Simulation summary

Within one-shot HSE06 on r²SCAN+rVV10 orbitals and geometries, a free-standing (100) film of 6 cation layers cut from monoclinic (P21/c) ZrO2 (with 1 HCl taken up on each face per 28 Å² cell) (remark: not checked against measurements; sensitive to the arrangement of H; the k-mesh can miss a band edge) is found to have an ionisation energy (mean of both faces) of 9.02 eV, an electron affinity (mean of both faces) of 4.00 eV and a computed band gap (counting any surface states) of 5.01 eV.
Within r²SCAN+rVV10, a free-standing (100) slab of polar orthorhombic (Pca21) HfO2 with 6 cation layers (top and bottom surfaces each with 2 NH replacing oxygen per 25 Å² cell, polar direction c) (remark: the same calculation in HSE06 missed its lab check; sensitive to the arrangement of H; the k-mesh can miss a band edge) is found to have an ionisation energy (from the bulk band edge, mean of both faces) of 5.91 eV.
a free-standing (-111) film of 2 cation layers cut from monoclinic (P21/c) Hf0.5Zr0.5O2 (Hf and Zr in alternate planes, with 4 H2O taken up on each face per 44 Å² cell) was studied in r²SCAN+rVV10 (remark: the same calculation in HSE06 missed its lab check; some molecules are loosely bound and turn easily; sensitive to the arrangement of H; the k-mesh can miss a band edge), where its ionisation energy (from the bulk band edge, mean of both faces) equals 5.45 eV.
Within HSE06 on r²SCAN+rVV10 geometries, a freestanding rutile-type TiO2 (P42/mnm) nanosheet with (110) faces and a thickness of 4 cation layers (under +2% biaxial strain, clean surfaces) (remark: not checked against measurements; the k-mesh can miss a band edge) is found to have an ionisation energy (mean of both faces) of 8.34 eV, an electron affinity (mean of both faces) of 4.54 eV and a computed band gap (counting any surface states) of 3.80 eV.
Within one-shot HSE06 on r²SCAN+rVV10 orbitals and geometries, a freestanding (110)-oriented film of SnO2 in the α-PbO2 structure (Pbcn, 6 cation layers thick) (indices based on a 4.7 × 5.7 × 5.2 Å unit cell, bare surfaces) (remark: this method missed its lab check; the k-mesh can miss a band edge) is found to have an ionisation energy (from the bulk band edge, mean of both faces) of 8.77 eV.